Task: estimate the r²SCAN+rVV10 shifted to the HSE06 gap result for orthorhombic C6H8NNaO5 (#46).
Answer: Abbe's number 5.2

Q: What does r²SCAN+rVV10 give for the cubic C(111)/WSe2(0001) interface?
A: The shortest distance across the interface is 3.09 Å.

Task: estimate the DFT-r2SCAN result for tetragonal TiAu2 (#139).
Answer: modulus of the gold nuclear quadrupole coupling e²Qq/h 137 MHz and max. NQR freq. (Au) 68.3 MHz

Q: What does DFT-r2SCAN give for Y3Cu2Au (P4/mmm)?
A: The gold electric field gradient (Vzz) is -7.08 ×10²¹ V/m² and the EFG asymmetry (Au) is 0.00.

Q: What does r²SCAN + SOC give for trigonal TlSnVI6 (#149)?
A: The orbital moment μL of I for spins parallel to the c axis is 0.020 μ_B and the I orbital moment for magnetization along [1 −1 0] is 0.017 μ_B.

Task: estimate the DFT-r2SCAN result for orthorhombic La3ScO6 (#36).
Answer: electron polaron mass 2.6 m_e

Task: estimate the G0W0@r²SCAN, plus r²SCAN's shift by spin-orbit coupling result for γ-copper(I) iodide (after r2SCAN+rVV10 structural relaxation).
Answer: computed minimum direct band gap 2.82 eV
Measurements on it find a band gap of 3.0 eV (approximate).

Task: estimate the DFT-HSE06 result for rhombohedral Li3Pu3TaS8 (#166).
Answer: computed minimum direct band gap 0.85 eV

Q: What does DFT-HSE06 give for the Sb_i defect in monoclinic YSbS3 (#11)?
A: The ε(3+/+) − Ev is 0.62 eV and the Ec − ε(3+/+) is 0.76 eV.

Task: estimate the r²SCAN+rVV10 with HSE06 band edges result for KBiS2(11-20) covered by Co2AlSi2(0001) (remark: this method failed a lab check: a barrier's change between two metals on one substrate).
Answer: Schottky barrier to the conduction band 0.18 eV

Task: estimate the DFT-r2SCAN result for monoclinic NaBaBO3 (#12) (at T = 300 K).
Answer: grain-interior phonon thermal conductivity parallel to a at 100 nm grain size 1.9 W/m-K, intragrain lattice thermal conductivity along b for a grain size of 100 nm 1.8 W/m-K and intragrain lattice thermal conductivity along c for a grain size of 100 nm 1.5 W/m-K

Task: estimate the DFT-r2SCAN result for hexagonal La6RuIn2 (#189).
Answer: ruthenium electric field gradient (Vzz) 7.46 ×10²¹ V/m², EFG asymmetry (Ru) 0.24, modulus of the ruthenium nuclear quadrupole coupling e²Qq/h 83.0 MHz, max. NQR freq. (Ru) 24.6 MHz, indium electric field gradient (Vzz) 14.9 ×10²¹ V/m² and EFG asymmetry (In) 0.06

Q: What does DFT-r2SCAN give for BeGeAsP (Cc)?
A: The rms atomic displacement of beryllium per Cartesian direction at 0 K is 0.066 Å, the rms atomic displacement of germanium per Cartesian direction at 0 K is 0.039 Å, the rms atomic displacement of arsenic per Cartesian direction at 0 K is 0.039 Å and the rms atomic displacement of phosphorus per Cartesian direction at 0 K is 0.046 Å.

Task: estimate the r²SCAN + SOC result for orthorhombic V4Mn3Ni (#47).
Answer: orbital moment μL of Ni for b-axis magnetisation 0.011 μ_B

Task: estimate the r²SCAN with HSE06 band edges result for the V_Ca defect in monoclinic Ca2HfZrO6 (#14) (remark: further charges may be stable).
Answer: ε(3+/2+) − Ev 0.60 eV

Task: estimate the DFT-r2SCAN result for hexagonal Pd3Au3Ga2 (#189).
Answer: EFG asymmetry (Pd) 0.02, gold electric field gradient (Vzz) -7.81 ×10²¹ V/m² and EFG asymmetry (Au) 0.30

Q: What does DFT-r2SCAN give for non-crystalline Fe-Co-B (36 at.% Co and 14 at.% B, balance Fe) (remark: a learned potential made the glass)?
A: The Young's modulus (Y) is 149.176 GPa.

Task: estimate the DFT-r2SCAN result for the 197Au Mössbauer spectrum of tetragonal Mg4Ir2Au (#139).
Answer: quadrupole splitting ΔEQ of Au 4.32 mm/s, gold electric field gradient (Vzz) 40.7 ×10²¹ V/m² and EFG asymmetry (Au) 0.00

Q: What does r²SCAN with HSE06 band edges give for the Cr_Sc defect in monoclinic YSc5N6 (#12) (4h site at (0, 0.17, 0.5), under the most favorable growth conditions for the defect)?
A: The formation energy E_f of the defect with charge +3 for a Fermi level at the top of the valence band is 0.01 eV and the formation energy E_f of the defect with charge +2 for a Fermi level at the top of the valence band is 0.08 eV.

Q: What does DFT-r2SCAN give for monoclinic CaIrVO6 (#15)?
A: The iridium electric field gradient (Vzz) is -12.5 ×10²¹ V/m² and the EFG asymmetry (Ir) is 0.58.

Task: estimate the DFT-r2SCAN result for orthorhombic NiRu2Al3 (#65).
Answer: lowest bulk plasmon energy 21.12 eV and hyperbolic bandwidth 0.00 eV

Q: What does DFT-r2SCAN give for hexagonal Sr3OsN3 (#176)?
A: The osmium electric field gradient (Vzz) is 31.1 ×10²¹ V/m² and the EFG asymmetry (Os) is 0.00.

Task: estimate the DFT-r2SCAN result for the 197Au Mössbauer spectrum of rhombohedral Y4Ir2Au (#166).
Answer: quadrupole splitting ΔEQ of Au -0.05 mm/s, gold electric field gradient (Vzz) -0.48 ×10²¹ V/m² and EFG asymmetry (Au) 0.00

Task: estimate the r²SCAN+rVV10 with HSE06 band edges result for the C_N defect in hexagonal Ba3Sr3Sb2N2 (#194) (at the chemical potential limit most favorable to the defect).
Answer: formation energy E_f of the defect with charge +2 for a Fermi level at the top of the valence band 0.07 eV and formation energy E_f of the defect with charge 0 for a Fermi level at the top of the valence band 1.77 eV